{"formula": "H2(ads) → 2 H(ads) on Ir(111) with 16.5 preadsorbed Si atoms per nm²", "case": "cell cross-section 1.03 nm^2", "xc": "harmonic transition-state theory on RPBE//rev-vdW-DF2", "remark": "the surface itself rearranges; the layer has a lower arrangement that the search missed; the layer is metastable", "log₁₀ of the forward rate constant kf (s⁻¹) at 200 °C": 2.0, "log₁₀ of the forward rate constant kf (s⁻¹) at 300 °C": 3.4, "log₁₀ of the forward rate constant kf (s⁻¹) at 400 °C": 4.3}
{"formula": "surface reaction OSiO_ads → SiO_ads + O_ads on single-crystal Rh(111)", "xc": "harmonic transition-state theory on RPBE//rev-vdW-DF2", "log₁₀ of the forward rate constant kf (s⁻¹) at 200 °C": 7.6, "log₁₀ of the forward rate constant kf (s⁻¹) at 300 °C": 8.6, "log₁₀ of the forward rate constant kf (s⁻¹) at 400 °C": 9.3, "log10 of the reverse rate coefficient in s⁻¹ per surface site at 300 °C, for unit coverages of the reacting species": 6.5}